Calculated properties

GGA-PBEsol gives the band of the Si-O stretch of OH bonded to Si (mixed with the motion of the slab's own bonds; 2 modes per cell) at the reacting site before the step O-H* + HfCl4 → O-HfCl3* + HCl on α-cristobalite SiO2(101) surface with 2.4 trimethylsiloxy and 2.4 OH groups per nm² (slab model with a cell area of 1.6 nm²) (remark: such values missed their lab check in r2SCAN+rVV10; one of several forms of this termination) an intensity-weighted average harmonic wavenumber of 939 cm⁻¹.